r²SCAN run on AgCuTi (P6_3/mmc) finished: cell volume per atom = 14.9 A^3/atom
r²SCAN run on BiInSe2 (R3m) finished: modulus of rigidity (Hill average) = 11.68 GPa, Young's modulus (Voigt–Reuss–Hill average) = 30.15 GPa, elastic stiffness c11 = 54.28 GPa, elastic stiffness c12 = 21.54 GPa, elastic stiffness c13 = 14.15 GPa
r²SCAN run on GeSi4Sn (P3m1), +1.6% uniaxial strain along [0001] finished: calculated band gap Eg = 0.00 eV
PBEsol run on Li2Se4SnTh (P2/m), -1% biaxial strain in the (001) plane (remark: without LO-TO splitting) finished: highest optical phonon frequency at Γ = 248 cm^-1
PBEsol run on Ru2Ti (Cmcm) finished: mass per unit volume = 9.835 g/cm³, avg. NN distance rNN = 2.598 Å, unit cell dimension a = 8.479 Å, lattice constant b = 4.568 Å, c-axis length = 4.359 Å, ⟨d⟩ from the Ru site to its 12 NNs = 2.711 Å
PBEsol run on AgAsBi2S2 (I-4m2), at 1 GPa finished: cell volume per atom = 26.1 A^3/atom
LDA run on Cs2ScLuS4 (P-3m1) finished: mh* (harmonic average over directions) = 0.591 m_0
RPA@r2SCAN run on KPSn (P3m1) finished: enthalpy of formation = -0.43 eV/atom